According to r²SCAN+SOC, the (110) surface of Y2InN [Cmcm] (10.3 Å film) has a work function φ of 3.06 eV. According to MS1, a neutral I-on-Cl antisite defect in Y2H2ClI3 [P3m1] (32-atom supercell, referenced to the pure elements) (remark: doubtful: it includes the strain energy of another functional's geometry) has a formation energy of 1.24 eV. According to MACE-MPA-0 (machine-learned potential), AgIn5 [Cmmm] has a modulus of rigidity (Hill average) of 3.96 GPa, a Young's modulus (Voigt–Reuss–Hill average) of 11.49 GPa, a Poisson's ratio (Voigt–Reuss–Hill average) of 0.450, a polycrystalline P-wave velocity of 2.410 km s⁻¹, a vt (polycrystal) of 0.729 km s⁻¹ and a θD from elastic constants of 84.25 K. At the GGA-PBEsol level, Ba2CoVO6 [Fm-3m] (remark: doubtful: the run may have ended in a false, metastable or unconverged electronic or spin state) shows a bulk modulus B of 87 GPa. According to PET-MAD-S 1.6 (machine-learned potential), BaRuIrAs2 [I-4m2] has a bulk modulus B of 79 GPa. At the r²SCAN level, the (100) surface of TiRuSi [Pnma] (12.1 Å thick) shows a computed Eg of 0.00 eV. According to BLYP, N at the O position (6-fold site) in hexagonal yttrium oxide [P-3m1] (on 1 of 18 sublattice sites) has a net μ_spin per cell of 1 Bohr magnetons. At the PET-OMAD-S (machine-learned potential) level, Ba2Sr3Ca [Amm2] shows a bulk modulus B of 11 GPa.